First-principles data

r²SCAN run on B3 In4 Mn12 [Im-3m] finished: net magnetic moment μ = 2.2 Bohr magnetons per atom
r²SCAN run on Ca3 O12 W2 Zn3 [Ia-3d] finished: formation energy from the elements = -2.5 eV atom⁻¹
DD-r2SCANH run on K1 Li2 P1 [Pmmn] finished: theoretical band gap Eg = 2.3 eV
r2SCAN+rVV10 run on Zn5S3F4 [P-4m2] finished: formation energy from the elements = -1.8 eV atom⁻¹
r²SCAN run on K2Br [P63/mmc] finished: formation energy from the elements = -1.3 eV atom⁻¹
r²SCAN run on Zr3Si2AsS3 [Pmmn] finished: shear elastic modulus = 76 GPa, elastic modulus = 190 GPa
r²SCAN run on lithium scandium oxide [R-3m] finished: compression modulus = 117 GPa
r²SCAN run on Mg2 Na1 S4 Y1 [P2/c] finished: V/N = 20 Å^3/atom
HSE run on B4 Na1 O12 Sr4 Y1 [P2/m] finished: mass density = 4.21 g/cm³, energy relative to competing phases = 29 meV atom⁻¹
r²SCAN run on Co1 Rh2 [Immm] finished: formation energy from the elements = 0.1 eV atom⁻¹
r2SCAN+rVV10 run on Bi4 La3 Pt3 [I-43d] finished: formation energy from the elements = -1.0 eV atom⁻¹
HSE run on Cs2 Mg1 S3 [Pbcm] finished: theoretical direct gap Eg^dir = 3.21 eV
r²SCAN run on Ca2 In1 N1 Tl3 [R3m] finished: net magnetic moment μ = 0.0 Bohr magnetons per atom
r²SCAN run on Mg7 Mo12 O32 Rb2 [P3m1] finished: compression modulus = 136 GPa
r2SCAN+rVV10 run on wurtzite beryllium sulphide finished: mass density = 2.37 g/cm³, E_coh per atom = 4.71 eV atom⁻¹ [experiment: BeS (F-43m): cohesive energy 200 kcal/mol (four-coordinate structure); BeS (ZnS type, F-43m): density 2.36 g/cm³]
GGA-PBEsol run on Ag3 Ga1 K1 O12 Ta3 [P21/m] finished: compression modulus = 189 GPa
r²SCAN run on Mo1 Tc2 Ti1 [Fm-3m] finished: shear elastic modulus = 128 GPa, elastic modulus = 331 GPa
r2SCAN+rVV10 run on In2SiO5 [C2/c] finished: net magnetic moment μ = 0.0 Bohr magnetons per atom
r2SCAN+D4 run on Cd2FeRu(P2O7)2 [P-1] finished: mass density = 4.70 g/cm³, energy relative to competing phases = 89 meV atom⁻¹
HSE run on BiMg2ScO6 [R3] finished: theoretical band gap Eg = 3.5 eV
r2SCAN+rVV10 run on Bi1 Ge1 Te3 [P-31m] finished: net magnetic moment μ = 0.0 Bohr magnetons per atom
r²SCAN run on Ag1 Na2 Sb1 [Cmcm] finished: theoretical band gap Eg = 0.9 eV
r2SCAN+rVV10 run on Bi1 In2 Te1 [R-3m] finished: formation energy from the elements = -0.2 eV atom⁻¹
r²SCAN run on B1 Pd6(0 0 1) slab [Pmn21] (remark: on the B side of (001), C next to Pd, O to B) finished: kinetic barrier to dissociative adsorption of CO2 gas with the r2SCAN meta-GGA = 0.38 eV
r2SCAN+rVV10 run on Ga2AlS4 [R-3m], (0001) surface finished: IE (semilocal DFT) = 7.62 eV, electron affinity χ from a semilocal functional = 5.65 eV
r²SCAN run on Ir18 Mo16 Ru19 Zn27 [Amm2] finished: V/N = 14 Å^3/atom
r2SCAN+rVV10 run on In8 Pb1 Se20 Zn6 [I-4], point defect Ag_i (remark: may include the filling of a band) finished: single-atom silver binding energy in the host = 0.11 eV
a learned potential, on slabs that it relaxed and DFT didn't run on Co1 Sn8 [P-62m], face: (0 0 1) finished: average surface energy of the equilibrium crystal shape from slabs relaxed with a machine-learned potential rather than DFT = 0.56 J/m^2, area fraction of the dominant facet family in the Wulff shape (MLIP-relaxed slabs, no DFT relaxation) = 47 %, flatness of the equilibrium crystal shape from slabs relaxed with a machine-learning potential rather than DFT = 1, elongation of the equilibrium crystal shape from slabs relaxed with a machine-learned potential rather than DFT = 1.48, sphericity of the equilibrium crystal shape from slabs relaxed with a machine-learning potential rather than DFT = 0.94, proportion of the equilibrium habit covered by {001} faces, based on MLP-relaxed slabs without DFT re-relaxation = 4 %
GGA-PBEsol run on Ce1 La2 O10 Ti2 Y1 [Pm] finished: shear elastic modulus = 56 GPa, elastic modulus = 147 GPa
r²SCAN run on ordered MgSe0.8125S0.1875 [P63/mmc] finished: mass density = 3.92 g/cm³, energy relative to competing phases = 32 meV atom⁻¹, E_coh per atom = 3.64 eV atom⁻¹
r²SCAN run on LiV3O8 [P21/m] finished: net magnetic moment μ = 0.0 Bohr magnetons per atom
r²SCAN run on Ti6C5Sb [R3m] finished: mass density = 5.57 g/cm³, energy relative to competing phases = 15 meV atom⁻¹, E_coh per atom = 6.63 eV atom⁻¹, Fermi-level density of states = 0.19 per eV per atom